Calculated properties

1. Sn3InGe11C3 (space group P1), far pair: r2SCAN shortest distance between the two In atoms 4.272 Å